Crystal  Symmetry  System  Method  e²qQ/h for ⁶⁹Ga [MHz]  Integrated spin magnetization in the atom's Voronoi volume [electrons]
wurtzite GaN  P63mc  B on Ga's site next to In on Ga's site, charge +1, spin 1/2, about C1 symmetry, nucleus: Ga with 4 N at 1.93 to 1.95 Å, 1.93 Å from the atom with the most spin, the higher in isotropic coupling's size of 2 such  r2SCAN on HSE06 geometries  12.5  -0.006